Calculated properties

When HgRb4S3 (Cc) is calculated with r2SCAN+rVV10, the avg. Bader vol. (Rb) is 29.1 Å³, the avg. Bader vol. (Hg) is 26.5 Å³ and the avg. Bader vol. (S) is 40.3 Å³. When ZnAgLa2 (Fm-3m) is calculated with r2SCAN meta-GGA, the atomic volume is 27.3 Å3/atom. We ran r2SCAN meta-GGA on BiInPd2Hf2 (I-42d) and found that its G is 54.4 GPa, its tensile modulus is 142 GPa, its Poisson ratio (ν) is 0.31, its volumetric mass density is 11.4 g/cm³, its bulk modulus (K) is 123 GPa and its universal anisotropy index A^U is 0.13. We ran r2SCAN meta-GGA on U2LiKS5 (I4/mcm) and found that its average K Bader charge is 0.84 e, its average Li Bader charge is 0.88 e, its average U Bader charge is 2.11 e and its average S Bader charge is -1.19 e.